First-principles data

In3SbPAs (space group P3m1) was studied in DFT (PBE), where its theoretical VBM–CBM gap equals 0.00 eV. Within PBEsol+D3, Si2N2O (space group Cmc21) (-1% uniaxial strain along [001]) is found to have a theoretical VBM–CBM gap of 4.92 eV.